Relaxed structures from a DFT study of these cases:
- Au on Si's site with added H near the interface of HfO2/SiO2 on Si0.75Ge0.25(001) strained to Si
- Au on Si's site near the interface of HfO2/SiO2 on Si0.75Ge0.25(001) strained to Si

They can include metastable forms and reference structures, such as a clean host or a free molecule. Learned potentials proposed many of the starting structures, and made any amorphous part.

A periodic cell (AuGe22H5Hf33O130Si99, charge -1, net moment 1 μB), relaxed in HSE06:
290
Lattice="10.8885 0 0 0 10.8885 0 1.0626 -0.3853 38.1647" pbc="T T T"
O 2.824 2.766 0.078
O 8.294 8.14 0.127
Si 4.027 3.861 0.23
Si 9.46 9.27 0.209
Si 1.583 1.746 0.339
Si 1.983 7.068 0.301
Si 4.049 9.394 0.287
Si 7.189 6.989 0.409
Si 7.48 1.802 0.504
Si 9.115 3.566 0.503
Si 0.226 8.141 1.503
Si 8.496 0.049 1.639
Ge 2.81 0.059 1.554
Si 5.652 2.779 1.608
Si 3.05 5.509 1.637
Ge 5.567 8.184 1.635
Ge 8.283 5.394 1.741
Ge 10.936 2.754 1.769
Si 4.275 1.389 2.938
Ge 1.536 4.218 2.997
Si 9.791 6.797 2.962
Si 1.493 9.525 2.973
Ge 6.999 9.618 2.974
Si 6.884 4.093 3.13
Si 4.313 6.805 3.111
Si 9.744 1.291 3.177
Si 5.595 0.062 4.363
Ge 2.907 2.74 4.358
Si 8.314 2.715 4.413
Si 0.178 5.514 4.431
Si 2.887 8.203 4.362
Ge 8.384 8.163 4.35
Si 5.625 5.47 4.512
Si 0.233 10.842 4.473
Si 4.258 9.574 5.736
Si 1.558 1.371 5.801
Si 6.957 1.373 5.754
Si 4.234 4.108 5.785
Si 9.695 4.102 5.755
Si 7.019 6.827 5.814
Si 1.541 6.862 5.75
Si 9.718 9.524 5.784
Ge 8.335 0.012 7.149
Ge 5.592 2.723 7.144
Si 11.037 2.73 7.128
Si 5.637 8.23 7.109
Si 2.941 0.045 7.156
Ge 2.876 5.487 7.154
Si 8.39 5.474 7.165
Ge 11.048 8.151 7.179
Si 9.702 1.388 8.546
Si 1.464 4.107 8.498
Ge 6.987 4.121 8.54
Si 4.289 6.89 8.476
Si 6.979 9.527 8.549
Si 4.271 1.363 8.575
Si 9.696 6.801 8.606
Ge 1.544 9.581 8.55
Si 2.862 2.787 9.813
Si 5.628 5.574 9.836
Si 5.663 0.005 9.926
Si 11.016 0.015 9.927
Ge 8.291 2.68 10
Si 11.057 5.434 9.953
Ge 2.933 8.173 9.959
Si 8.341 8.195 9.95
Si 1.55 1.393 11.147
Si 4.17 4.273 11.084
Si 9.672 4.103 11.302
Si 1.526 6.798 11.338
Si 6.976 6.832 11.293
Si 4.351 9.548 11.292
Si 6.961 1.253 11.419
Si 9.7 9.529 11.376
H 5.125 3.339 11.759
Ge 2.942 0.079 12.528
Ge 11.05 2.656 12.556
Si 2.987 5.526 12.669
Ge 8.349 5.5 12.712
Si 11.083 8.161 12.724
Si 8.344 -0.03 12.812
Ge 5.68 8.191 12.757
Au 6.031 2.459 13.29
Ge 1.634 4.029 13.862
Si 1.647 9.558 13.882
Si 4.291 1.155 14.139
Si 9.764 1.328 14.089
Si 9.757 6.817 14.118
Si 4.272 6.84 14.172
Si 7.173 4.216 14.325
Ge 7.046 9.523 14.359
Si 2.675 2.423 15.231
Si 11.04 5.208 15.246
Si 0.549 0.158 15.295
Si 3.245 8.655 15.342
Si 8.86 3.05 15.402
Si 5.93 5.803 15.501
Si 5.014 10.269 15.458
Si 8.271 7.865 15.655
O 1.518 1.389 15.76
O 10.078 4.042 15.937
O 6.982 6.943 16.024
H 0.939 5.89 16.3
O 3.073 3.266 16.572
O 8.292 2.224 16.709
O 11.215 10.218 16.71
O 2.454 8.558 16.821
O 5.153 5.399 16.887
H 5.252 10.655 16.881
O 8.961 8.103 17.142
Si 1.302 9.334 17.668
Si 2.625 3.364 18.111
O 6.524 3.543 18.089
Si 7.917 2.727 18.184
O 10.089 5.925 18.171
O 1.119 3.985 18.277
Si 5.348 4.634 18.274
Si 9.827 7.509 18.373
O 11.247 8.27 18.444
O 9.256 3.496 18.728
O 2.7 1.896 18.759
O 3.867 4.185 18.787
Si 10.549 4.504 18.811
O 2.022 10.245 18.808
O 7.51 1.5 19.137
O 5.957 5.559 19.466
Si 2.087 0.729 19.657
O 9.035 7.724 19.811
O 0.575 1.216 20.033
O 6.682 10.07 20.142
Si 7.55 0.541 20.412
O 10.756 4.759 20.393
O 9.135 0.23 20.641
O 2.932 0.558 21.025
Si 6.382 5.173 20.973
Si 10.413 1.008 21.209
O 7.825 4.533 21.283
Si 9.205 7.968 21.399
Hf 6.007 8.779 21.442
O 5.28 4.146 21.61
O 6.366 6.642 21.683
O 7.074 1.203 21.8
O 3.251 5.753 21.84
O 10.349 8.938 21.812
Hf 9.73 4.453 21.969
O 10.057 2.398 22.05
O 4.164 8.22 22.067
O 7.848 8.531 22.206
O 2.847 3.141 22.334
O 9.332 6.561 22.258
O 1.566 7.703 22.318
Si 3.886 4.359 22.357
O 11.08 0.273 22.495
Si 3.022 7.181 22.541
O 5.436 10.234 22.736
Hf 3.131 1.027 22.923
O 11.277 4.791 23.319
Hf 0.71 9.231 23.299
Hf 7.576 6.608 23.486
O 2.609 9.952 23.453
Hf 6.582 0.834 23.679
O 4.888 1.915 23.73
O 1.594 1.814 23.894
O 3.841 4.585 24.015
O 6.468 4.987 23.999
Hf 10.443 1.538 24.1
O 8.855 4.851 24.122
O 8.412 1.971 24.164
O 3.348 7.195 24.214
O 5.882 7.585 24.227
Hf 1.845 3.821 24.342
Hf 4.456 9.175 24.283
O 11.464 7.822 24.828
Hf 10.422 6.026 24.886
O 8.722 7.427 24.948
O 10.641 10.608 24.894
O 6.222 10.141 25.056
O 3.716 0.32 25.243
Hf 7.505 3.593 25.178
Hf 5.041 5.901 25.158
O 11.005 3.049 25.423
O 1.372 5.474 25.621
O 6.575 1.664 25.685
Hf 4.536 2.174 25.861
O 2.715 2.997 26.06
O 5.586 3.992 26.106
Hf 2.157 7.305 26.173
O 3.708 8.761 26.187
O 6.695 6.257 26.5
O 3.752 6.011 26.675
O 8.611 9.755 26.683
O 9.786 5.987 26.767
Hf 6.83 -0.253 26.912
Hf 8.3 7.566 26.942
Hf 10.53 10.417 26.947
O 1.459 0.76 27.021
O 1.282 9.11 27.036
O 7.986 3.741 27.076
Hf 3.024 10.459 27.071
O 9.93 1.443 27.21
Hf 0.937 2.697 27.319
O 4.694 0.894 27.513
O 6.501 8.818 27.723
Hf 6.509 4.904 28.061
O 1.943 6.89 28.23
O 9.974 7.921 28.182
O 7.261 1.128 28.344
O 10.387 3.901 28.361
Hf 8.873 2.486 28.542
O 2.237 3.774 28.482
O 4.904 3.676 28.642
Hf 3.379 5.455 28.656
O 8.026 6.158 28.709
Hf 9.957 5.845 28.904
O 5.215 6.389 29.01
O 2.773 9.704 29.038
O 10.62 10.315 29.028
Hf 0.83 8.497 29.136
Hf 5.592 1.87 29.361
O 0.918 1.854 29.52
Hf 5.763 8.326 29.549
O 7.295 3.449 29.571
O 5.403 10.478 29.815
O 3.726 1.498 30.056
O 11.064 6.922 30.27
O 9.266 1.858 30.43
Hf 2.351 2.958 30.362
O 2.888 5.093 30.538
O 7.375 8.205 30.53
Hf 10.889 0.47 30.741
Hf 3.608 10.358 30.685
O 9.539 4.634 30.91
O 0.895 9.343 31.044
O 4.411 8.473 31.057
O 5.848 2.482 31.403
Hf 7.924 3.226 31.559
O 1.941 0.83 31.758
O 1.057 3.67 31.822
Si 10.577 4.479 32.125
Si 7.71 8.392 32.096
O 3.503 3.371 32.22
O 7.067 4.909 32.237
O 9.168 7.827 32.349
Hf 11.157 7.849 32.302
O 9.874 0.082 32.435
O 2.393 7.199 32.417
O 7.465 9.934 32.479
Hf 2.51 5.172 32.618
Si 4.823 2.583 32.67
O 7.808 1.687 32.785
O 11.237 5.794 32.772
O 6.503 7.575 32.908
O 3.208 9.825 32.859
O 4.245 1.102 33.029
Si 8.407 0.231 33.085
Si 2.737 0.459 33.149
O 4.728 5.939 33.097
Hf 4.051 7.938 33.122
O 9.762 3.57 33.229
Si 6.375 5.926 33.246
O 5.421 3.296 34.006
O 11.175 8.704 34.089
O 1.909 0.769 34.459
O 2.439 5.19 34.575
O 8.254 0.051 34.705
O 7.182 5.829 34.656
Si 9.973 3.415 34.892
O 3.414 7.596 34.972
O 11.5 2.867 35.223
O 8.783 2.481 35.411
O 9.619 4.891 35.427
O 9.255 7.444 35.394
O 3.475 2.513 35.476
Si 5.099 2.774 35.535
Si 10.747 8.123 35.524
Si 1.944 1.938 35.594
Si 8.478 6.044 35.624
Si 2.436 6.437 35.6
Si 7.795 1.222 35.718
O 6.185 1.549 35.655
O 11.818 6.966 35.866
O 5.426 3.766 36.783
O 10.802 9.19 36.772
O 1.853 1.243 37.046
O 2.833 5.867 37.068
O 7.855 5.98 37.115
O 8.107 0.766 37.219
H 5.76 9.582 37.242
H 10.66 3.601 37.339
O 3.994 7.918 37.972

A periodic cell (AuGe22H5Hf33O130Si99, charge -2), relaxed in HSE06:
290
Lattice="10.8885 0 0 0 10.8885 0 1.0626 -0.3853 38.1647" pbc="T T T"
O 2.833 2.747 0.054
O 8.307 8.117 0.108
Si 4.032 3.845 0.237
Si 9.466 9.255 0.218
Si 1.592 1.731 0.342
Si 1.99 7.056 0.308
Si 4.058 9.375 0.291
Si 7.196 6.974 0.417
Si 7.487 1.785 0.509
Si 9.121 3.547 0.505
Si 0.234 8.126 1.509
Ge 2.819 0.041 1.556
Si 8.498 0.03 1.646
Si 5.66 2.758 1.609
Si 3.052 5.493 1.642
Ge 5.575 8.169 1.643
Ge 8.29 5.375 1.743
Ge 0.057 2.739 1.771
Si 4.289 1.365 2.943
Ge 1.545 4.199 3.009
Si 9.801 6.775 2.967
Si 1.505 9.507 2.979
Ge 7.01 9.596 2.988
Si 6.894 4.07 3.133
Si 4.321 6.786 3.118
Si 9.754 1.273 3.179
Si 5.604 0.037 4.378
Ge 2.93 2.724 4.361
Si 8.324 2.693 4.421
Si 0.185 5.495 4.443
Ge 8.395 8.136 4.359
Si 2.897 8.186 4.373
Si 5.631 5.445 4.515
Si 0.246 10.826 4.476
Si 1.585 1.355 5.795
Si 6.965 1.354 5.766
Si 4.243 4.092 5.803
Si 9.702 4.08 5.769
Si 1.552 6.842 5.761
Si 7.025 6.795 5.817
Si 4.272 9.546 5.758
Si 9.731 9.502 5.782
Ge 8.349 -0.017 7.148
Si 11.083 2.722 7.119
Si 5.642 8.177 7.125
Si 2.963 0.04 7.167
Ge 5.603 2.707 7.161
Si 8.38 5.441 7.183
Ge 2.885 5.474 7.177
Ge 11.057 8.134 7.184
Si 9.76 1.361 8.503
Si 1.492 4.086 8.533
Si 4.317 6.831 8.53
Si 6.987 9.485 8.54
Ge 1.571 9.56 8.545
Si 4.277 1.363 8.604
Ge 6.983 4.095 8.585
Si 9.698 6.776 8.601
Si 5.697 -0.015 9.9
Si 11.04 -0.006 9.911
Ge 8.357 2.621 9.947
Si 2.914 2.818 9.881
Si 5.566 5.456 9.944
Si 11.055 5.425 9.959
Ge 2.955 8.167 9.963
Si 8.336 8.152 9.952
Si 1.56 1.392 11.127
Si 4.243 4.114 11.334
Si 9.651 4.095 11.302
Si 1.514 6.817 11.327
Si 6.963 6.783 11.297
Si 9.7 9.517 11.346
Si 4.363 9.57 11.288
Si 6.988 1.257 11.362
H 6.72 3.648 11.777
Ge 2.988 0.145 12.532
Ge 11.056 2.661 12.536
Si 2.956 5.556 12.64
Si 8.354 -0.034 12.745
Au 5.747 2.791 12.721
Ge 5.682 8.187 12.736
Si 11.087 8.188 12.697
Ge 8.313 5.468 12.765
Si 1.649 9.609 13.848
Ge 1.595 4.073 13.854
Si 4.362 1.386 14.046
Si 9.74 1.341 14.051
Si 9.749 6.855 14.095
Si 4.242 6.884 14.16
Si 6.99 4.129 14.281
Ge 7.042 9.552 14.311
Si 2.671 2.475 15.193
Si 10.963 5.212 15.221
Si 0.545 0.2 15.262
Si 8.749 3.034 15.344
Si 3.271 8.76 15.302
Si 5.037 10.425 15.353
Si 5.892 5.813 15.473
Si 8.25 7.888 15.619
O 1.548 1.403 15.735
O 9.929 4.08 15.877
O 7.001 6.909 15.983
H 0.855 5.84 16.315
O 3.06 3.305 16.559
O 8.243 2.212 16.693
O 11.207 10.265 16.69
H 5.292 -0.12 16.787
O 2.492 8.652 16.802
O 5.127 5.456 16.894
O 8.927 8.127 17.129
Si 1.3 9.376 17.629
Si 2.604 3.394 18.086
O 6.488 3.562 18.083
Si 7.883 2.744 18.154
O 10.06 5.948 18.175
O 1.087 3.995 18.261
Si 5.318 4.663 18.257
Si 9.818 7.54 18.335
O 11.248 8.285 18.387
O 9.223 3.515 18.704
O 2.682 1.928 18.75
O 3.838 4.215 18.785
Si 10.518 4.518 18.783
O 1.983 10.27 18.815
O 7.49 1.532 19.141
O 5.936 5.573 19.466
Si 2.065 0.76 19.638
O 9.048 7.763 19.798
O 0.56 1.258 20.034
O 6.672 10.093 20.141
Si 7.538 0.567 20.404
O 10.731 4.756 20.375
O 9.121 0.252 20.645
O 2.915 0.588 21.011
Si 6.363 5.184 20.964
Si 10.401 1.031 21.205
O 7.807 4.554 21.295
Si 9.198 7.985 21.384
Hf 5.997 8.79 21.423
O 5.265 4.157 21.611
O 6.343 6.652 21.682
O 7.062 1.223 21.799
O 3.238 5.772 21.836
O 10.327 8.959 21.832
Hf 9.72 4.47 21.953
O 10.041 2.413 22.059
O 4.155 8.239 22.075
O 9.325 6.577 22.247
O 7.833 8.537 22.19
O 2.827 3.163 22.334
O 1.555 7.723 22.317
Si 3.871 4.377 22.351
O 11.076 0.293 22.489
Si 3.01 7.199 22.538
O 5.436 10.241 22.729
Hf 3.113 1.045 22.902
O 11.266 4.807 23.314
Hf 0.701 9.252 23.299
O 2.604 9.974 23.448
Hf 7.565 6.616 23.469
Hf 6.57 0.846 23.67
O 4.871 1.921 23.724
O 1.584 1.829 23.893
O 3.829 4.601 24.011
O 6.457 4.997 23.997
Hf 10.433 1.555 24.092
O 8.843 4.866 24.121
O 8.402 1.981 24.167
O 3.336 7.209 24.212
O 5.874 7.592 24.228
Hf 1.834 3.836 24.335
Hf 4.45 9.187 24.274
O 11.454 7.839 24.827
Hf 10.412 6.042 24.876
O 8.708 7.438 24.939
O 10.633 10.623 24.89
O 6.216 10.151 25.051
Hf 7.496 3.606 25.173
Hf 5.033 5.912 25.154
O 3.711 0.327 25.251
O 10.995 3.062 25.421
O 1.36 5.489 25.615
O 6.561 1.675 25.68
Hf 4.524 2.181 25.855
O 2.706 3.011 26.056
O 5.577 4.002 26.105
Hf 2.148 7.317 26.168
O 3.702 8.77 26.184
O 6.686 6.267 26.5
O 3.742 6.02 26.67
O 8.605 9.765 26.678
O 9.777 6 26.759
Hf 6.823 -0.242 26.904
Hf 8.292 7.574 26.933
Hf 10.525 10.428 26.942
O 1.455 0.769 27.019
O 1.276 9.12 27.035
O 7.978 3.75 27.072
Hf 3.02 10.466 27.072
O 9.926 1.452 27.208
Hf 0.932 2.707 27.314
O 4.689 0.906 27.514
O 6.494 8.831 27.719
Hf 6.502 4.912 28.057
O 1.937 6.901 28.227
O 9.966 7.931 28.179
O 7.256 1.138 28.338
O 10.381 3.912 28.355
Hf 8.868 2.497 28.539
O 2.231 3.784 28.478
O 4.897 3.687 28.642
Hf 3.372 5.465 28.653
O 8.019 6.166 28.705
Hf 9.95 5.855 28.899
O 5.208 6.399 29.005
O 2.767 9.712 29.041
O 10.615 10.324 29.024
Hf 0.822 8.505 29.136
Hf 5.588 1.879 29.358
O 0.913 1.864 29.515
Hf 5.757 8.334 29.546
O 7.291 3.458 29.568
O 5.402 10.488 29.814
O 3.721 1.506 30.05
O 11.059 6.926 30.264
O 9.263 1.865 30.424
Hf 2.348 2.967 30.358
O 2.885 5.099 30.533
O 7.369 8.206 30.525
Hf 10.885 0.478 30.739
Hf 3.608 10.366 30.687
O 9.535 4.64 30.905
O 0.883 9.347 31.042
O 4.409 8.481 31.053
O 5.843 2.491 31.398
Hf 7.921 3.232 31.559
O 1.936 0.832 31.752
O 1.053 3.674 31.817
Si 10.572 4.481 32.123
Si 7.706 8.394 32.092
O 3.499 3.375 32.216
O 7.063 4.916 32.232
O 9.164 7.829 32.34
Hf 11.154 7.854 32.307
O 9.87 0.089 32.428
O 2.39 7.202 32.412
O 7.463 9.938 32.469
Hf 2.507 5.175 32.619
Si 4.819 2.587 32.669
O 7.801 1.688 32.773
O 11.234 5.797 32.767
O 6.501 7.579 32.906
O 3.201 9.827 32.854
O 4.241 1.1 33.011
Si 8.402 0.235 33.081
Si 2.731 0.461 33.145
O 4.725 5.943 33.092
Hf 4.046 7.94 33.125
O 9.758 3.571 33.223
Si 6.373 5.929 33.247
O 5.419 3.293 34.004
O 11.166 8.707 34.088
O 1.905 0.769 34.454
O 2.442 5.191 34.57
O 8.25 0.05 34.697
O 7.179 5.83 34.654
Si 9.972 3.413 34.892
O 3.409 7.594 34.966
O 11.5 2.865 35.211
O 8.778 2.477 35.397
O 9.616 4.89 35.417
O 9.251 7.442 35.383
O 3.474 2.51 35.459
Si 5.098 2.77 35.539
Si 10.741 8.122 35.528
O 6.184 1.542 35.645
Si 1.944 1.935 35.596
Si 8.475 6.043 35.628
Si 2.434 6.434 35.605
Si 7.794 1.218 35.72
O 11.812 6.958 35.845
O 5.429 3.76 36.781
O 10.806 9.182 36.774
O 1.856 1.235 37.041
O 2.828 5.862 37.064
O 7.855 5.972 37.114
O 8.114 0.758 37.213
H 5.769 9.558 37.242
H 10.653 3.573 37.331
O 4.006 7.897 37.963

A periodic cell (AuGe22H5Hf33O130Si99, charge -2), relaxed in HSE06:
290
Lattice="10.8885 0 0 0 10.8885 0 1.0626 -0.3853 38.1647" pbc="T T T"
O 2.847 2.755 0.051
O 8.32 8.126 0.103
Si 4.046 3.853 0.229
Si 9.479 9.263 0.21
Si 1.606 1.738 0.34
Si 2.005 7.064 0.303
Si 4.074 9.384 0.284
Si 7.211 6.983 0.412
Si 7.503 1.794 0.504
Si 9.138 3.558 0.499
Si 0.249 8.136 1.501
Si 8.517 0.041 1.638
Ge 2.836 0.05 1.55
Si 5.676 2.77 1.601
Si 3.071 5.502 1.635
Ge 5.592 8.18 1.638
Ge 8.308 5.386 1.738
Ge 0.073 2.75 1.767
Si 4.307 1.379 2.934
Ge 1.563 4.209 3
Si 9.818 6.788 2.961
Si 1.52 9.517 2.973
Ge 7.027 9.61 2.98
Si 6.909 4.082 3.125
Si 4.338 6.796 3.11
Si 9.77 1.282 3.174
Si 5.623 0.053 4.368
Ge 2.945 2.734 4.354
Si 8.339 2.705 4.41
Si 0.206 5.508 4.433
Si 2.914 8.195 4.364
Ge 8.415 8.154 4.352
Si 5.652 5.46 4.508
Si 0.262 10.835 4.471
Si 4.288 9.561 5.741
Si 1.602 1.362 5.788
Si 6.986 1.366 5.761
Si 4.261 4.106 5.791
Si 9.722 4.091 5.752
Si 7.046 6.814 5.808
Si 1.568 6.856 5.756
Si 9.748 9.518 5.785
Ge 5.617 2.718 7.149
Si 11.084 2.722 7.106
Si 5.671 8.212 7.109
Si 2.975 0.039 7.158
Ge 8.369 0.003 7.153
Ge 2.905 5.487 7.167
Si 8.414 5.463 7.163
Ge 11.077 8.147 7.186
Si 9.767 1.383 8.523
Si 1.485 4.101 8.5
Ge 7.023 4.107 8.545
Si 4.324 6.883 8.498
Si 7 9.518 8.545
Si 4.303 1.354 8.585
Si 9.718 6.792 8.606
Ge 1.582 9.574 8.556
Si 2.879 2.781 9.814
Si 5.728 0.02 9.927
Si 11.052 0.005 9.931
Si 5.653 5.545 9.855
Si 8.365 8.187 9.949
Ge 8.359 2.655 9.959
Si 11.08 5.436 9.961
Ge 2.977 8.189 9.981
Si 4.169 4.266 11.104
Si 1.578 1.388 11.163
Si 9.682 4.102 11.296
Si 1.548 6.811 11.344
Si 6.995 6.827 11.296
Si 4.389 9.593 11.307
Si 7.003 1.314 11.39
Si 9.731 9.513 11.379
H 5.062 3.303 11.812
Ge 3.004 0.132 12.576
Ge 11.053 2.651 12.552
Si 8.351 -0.031 12.743
Si 2.981 5.526 12.668
Ge 8.339 5.476 12.725
Si 11.109 8.167 12.732
Ge 5.689 8.191 12.753
Au 6.032 2.409 13.254
Ge 1.63 4.023 13.867
Si 1.661 9.597 13.88
Si 9.735 1.32 14.064
Si 9.752 6.823 14.104
Si 4.286 1.232 14.248
Si 4.267 6.844 14.168
Si 7.11 4.184 14.3
Ge 7.045 9.551 14.335
Si 11.015 5.204 15.231
Si 0.518 0.178 15.295
Si 2.615 2.409 15.273
Si 3.244 8.667 15.332
Si 8.823 3.053 15.37
Si 5.933 5.804 15.485
Si 5.013 10.279 15.469
Si 8.258 7.881 15.629
O 1.406 1.445 15.833
O 10.039 4.046 15.926
O 6.977 6.952 16.018
H 0.908 5.87 16.302
O 3.032 3.295 16.592
O 8.27 2.234 16.7
O 11.187 10.202 16.699
O 2.448 8.558 16.822
O 5.154 5.408 16.887
H 5.287 10.571 16.911
O 8.942 8.117 17.136
Si 1.286 9.332 17.647
Si 2.605 3.387 18.124
O 6.496 3.535 18.124
Si 7.898 2.73 18.169
O 10.058 5.934 18.176
O 1.096 3.994 18.308
Si 5.33 4.643 18.267
Si 9.81 7.523 18.354
O 11.235 8.273 18.447
O 9.23 3.501 18.739
O 2.692 1.921 18.787
O 3.849 4.21 18.802
Si 10.519 4.513 18.803
O 2 10.254 18.795
O 7.515 1.494 19.13
O 5.943 5.569 19.468
Si 2.067 0.732 19.64
O 9.023 7.734 19.811
O 11.444 1.218 20.029
O 6.671 10.071 20.142
Si 7.54 0.543 20.403
O 10.725 4.773 20.392
O 9.119 0.223 20.662
O 2.906 0.551 21.02
Si 6.362 5.171 20.966
Si 10.402 1.006 21.206
O 7.803 4.539 21.303
Si 9.192 7.966 21.394
Hf 5.995 8.771 21.425
O 5.263 4.142 21.609
O 6.34 6.637 21.69
O 7.055 1.208 21.792
O 3.235 5.753 21.841
O 10.326 8.938 21.832
Hf 9.714 4.451 21.961
O 10.047 2.394 22.054
O 4.154 8.221 22.08
O 7.828 8.521 22.202
O 2.827 3.142 22.334
O 9.322 6.561 22.263
O 1.553 7.704 22.321
Si 3.87 4.357 22.352
O 11.078 0.274 22.493
Si 3.008 7.18 22.542
O 5.433 10.224 22.73
Hf 3.11 1.024 22.905
O 11.263 4.788 23.32
Hf 0.698 9.233 23.3
Hf 7.562 6.599 23.477
O 2.601 9.952 23.455
Hf 6.569 0.831 23.664
O 4.871 1.905 23.722
O 1.584 1.812 23.897
O 3.829 4.58 24.013
O 6.454 4.978 24.001
Hf 10.434 1.538 24.093
O 8.841 4.85 24.129
O 8.402 1.967 24.163
O 3.334 7.189 24.216
O 5.871 7.575 24.235
Hf 1.833 3.819 24.337
Hf 4.449 9.169 24.275
O 11.452 7.823 24.83
Hf 10.411 6.027 24.878
O 8.706 7.424 24.944
O 10.63 10.608 24.893
O 6.215 10.137 25.05
O 3.71 0.313 25.249
Hf 7.495 3.588 25.175
Hf 5.03 5.894 25.157
O 10.995 3.045 25.423
O 1.359 5.473 25.618
O 6.562 1.66 25.678
Hf 4.523 2.167 25.851
O 2.705 2.996 26.059
O 5.576 3.986 26.111
Hf 2.147 7.302 26.169
O 3.7 8.756 26.185
O 6.685 6.252 26.502
O 3.741 6.006 26.674
O 8.604 9.753 26.68
O 9.777 5.987 26.762
Hf 6.822 -0.254 26.902
Hf 8.291 7.562 26.935
Hf 10.524 10.414 26.944
O 1.453 0.755 27.021
O 1.275 9.107 27.036
O 7.978 3.736 27.074
Hf 3.019 10.453 27.07
O 9.926 1.438 27.21
Hf 0.933 2.694 27.316
O 4.689 0.894 27.512
O 6.492 8.819 27.718
Hf 6.503 4.9 28.059
O 1.937 6.889 28.229
O 9.967 7.92 28.178
O 7.256 1.127 28.338
O 10.381 3.899 28.356
Hf 8.869 2.484 28.539
O 2.231 3.774 28.48
O 4.897 3.678 28.65
Hf 3.373 5.455 28.655
O 8.02 6.154 28.707
Hf 9.952 5.843 28.899
O 5.21 6.389 29.007
O 2.769 9.7 29.039
O 10.616 10.313 29.027
Hf 0.824 8.494 29.135
Hf 5.588 1.867 29.358
O 0.917 1.852 29.517
Hf 5.76 8.325 29.546
O 7.292 3.446 29.569
O 5.402 10.478 29.814
O 3.722 1.494 30.051
O 11.059 6.917 30.265
O 9.265 1.854 30.425
Hf 2.351 2.957 30.358
O 2.885 5.09 30.536
O 7.373 8.202 30.524
Hf 10.888 0.468 30.739
Hf 3.606 10.355 30.685
O 9.539 4.629 30.905
O 0.891 9.338 31.042
O 4.41 8.471 31.052
O 5.847 2.478 31.398
Hf 7.924 3.222 31.558
O 1.94 0.823 31.754
O 1.057 3.663 31.819
Si 10.577 4.472 32.122
Si 7.711 8.387 32.091
O 3.504 3.367 32.216
O 7.067 4.907 32.231
O 9.168 7.823 32.341
Hf 11.159 7.844 32.304
O 9.874 0.08 32.43
O 2.394 7.193 32.412
O 7.466 9.93 32.472
Hf 2.51 5.166 32.62
Si 4.824 2.578 32.669
O 7.806 1.681 32.776
O 11.238 5.788 32.766
O 6.505 7.571 32.904
O 3.206 9.819 32.854
O 4.245 1.093 33.016
Si 8.407 0.227 33.083
Si 2.736 0.453 33.147
O 4.731 5.935 33.094
Hf 4.052 7.932 33.122
O 9.762 3.564 33.223
Si 6.379 5.921 33.246
O 5.427 3.287 34
O 11.177 8.701 34.083
O 1.912 0.762 34.457
O 2.446 5.188 34.572
O 8.255 0.045 34.699
O 7.188 5.826 34.652
Si 9.979 3.409 34.891
O 3.416 7.592 34.965
O 11.507 2.861 35.209
O 8.785 2.474 35.399
O 9.624 4.888 35.416
O 9.26 7.441 35.38
O 3.481 2.509 35.458
Si 5.106 2.768 35.536
Si 10.751 8.12 35.524
O 6.19 1.54 35.648
Si 1.952 1.932 35.595
Si 8.484 6.042 35.625
Si 2.441 6.433 35.604
Si 7.801 1.215 35.72
O 11.82 6.957 35.849
O 5.439 3.764 36.773
O 10.817 9.187 36.765
O 1.867 1.238 37.042
O 2.841 5.865 37.064
O 7.866 5.975 37.112
O 8.124 0.759 37.214
H 5.784 9.566 37.234
H 10.674 3.587 37.328
O 4.023 7.904 37.958
